DFT results

SevenNet-l3i5 (machine-learned potential) run on TiMo2C3 (space group P-6m2) finished: GH = 124.2 GPa, VRH-averaged elastic modulus E = 331.2 GPa, elastic modulus C11 = 502.0 GPa, elastic modulus C12 = 258.3 GPa, elastic modulus C13 = 194.0 GPa, elastic modulus C33 = 697.7 GPa
MACE-MPA-0+D3(BJ) (machine-learned potential) run on LaYTa2O8 (space group C2) finished: GH = 66.66 GPa, VRH-averaged elastic modulus E = 173.8 GPa, VRH Poisson's ratio = 0.304, polycrystalline longitudinal elastic wave velocity vl = 5.581 km/s, shear sound speed (polycrystalline) = 2.963 km/s, θD from the mean sound velocity = 418.4 K
PET-OMAD-S (machine-learned potential) run on InGa2Sb3 (space group #44) finished: GH = 22.60 GPa, VRH-averaged elastic modulus E = 58.14 GPa, VRH Poisson's ratio = 0.286, theoretical Vickers hardness (Hv, empirical model) = 3.412 GPa, polycrystalline longitudinal elastic wave velocity vl = 3.661 km/s, shear sound speed (polycrystalline) = 2.003 km/s
SevenNet-0+D3(BJ) (machine-learned potential) run on hexagonal cadmium(II) telluride finished: GH = 8.24 GPa, VRH-averaged elastic modulus E = 23.12 GPa, elastic modulus C11 = 49.99 GPa, elastic modulus C12 = 36.15 GPa, elastic modulus C13 = 31.28 GPa, elastic modulus C33 = 62.39 GPa [lab value: CdTe (F-43m): shear modulus = 14.2 GPa, Young's modulus = 37.3 GPa]